First-principles data

At the HSE06 hybrid DFT level, the (100) face of tetragonal KNaEuNbO5 (P4/nmm) (11.3 Å film) shows a magnetic moment per atom of 0.67 μB/atom.

At the r2SCAN meta-GGA level, the (11-20) surface of CoAg2Cu (R3m) (8.1 Å film) shows a magnetic moment per atom of 0.49 μB/atom.

At the r2SCAN meta-GGA level, the (010) surface of Sc2V2O7 (C2/m) (4.4 Å film) shows a magnetic moment per atom of 0.18 μB/atom.

According to GGA-PBEsol, the (100) face of ThCr2Si2-type TbIr2Si2 (6.1 Å film) has a magnetic moment per atom of 1.18 μB/atom.

At the rVV10 level, orthorhombic CoTeBr (Pmmn) shows a magnetic moment per atom of 0.03 μB/atom.

At the GGA-PBEsol level, TiVO4 (P21/m) shows a magnetic moment per atom of 0.17 μB/atom.

At the DFT-LDA level, the (110) face of Heusler TiCo2Si (8.0 Å film) shows a magnetic moment per atom of 0.00 μB/atom.

At the optB88-vdW level, tetragonal Tl2MnSnTe4 (I-42m) (remark: not the ground state) shows a magnetic moment per atom of 0.62 μB/atom.

At the rVV10 level, a sheet of MnV2S6 (C2/m) (2 layers) (remark: doubtful) shows a magnetic moment per atom of 0.10 μB/atom.

According to r2SCAN meta-GGA, a (101)-cut slab of Fe6Co2N (about 8 Å thick (on the ordered crystal's own axes), with Ni for the outermost Co) has a magnetic moment per atom of 2.21 μB/atom.

At the PBEsol+SOC level, orthorhombic LaCrS3 (Pnma) shows a magnetic moment per atom of 0.60 μB/atom.

At the r2SCAN meta-GGA level, the (110) surface of Pt5Ni4 (I4/mmm) (5.7 Å film) shows a magnetic moment per atom of 0.63 μB/atom.